Simulation summary

hexafluorobutadiene adsorbed on Ge(100)-(2×1), with one OH and one H on each dimer, and every OH on the same side of the row, coverage 0.78 per nm², reacted: C4HOF6 (with OH from the surface, on Ge); rev-vdW-DF2//r²SCAN+rVV10 (remark: not checked against measurements; other products may be lower); reaction energy for chemisorption from the gas, with reaction at the surface (negative = exothermic): -1.34 eV
Pt(MeCp)Me3 on bare Ta(110), coverage 0.81 per nm², reacted: split into PtC8H13 (on Ta) and CH3 (on Ta), 4 Pt-C bonds opened; vdW-DF2 (remark: the same calculation in r2SCAN+rVV10 missed its lab check; other products may be lower); reaction energy for chemisorption from the gas, with reaction at the surface (negative = exothermic): -3.06 eV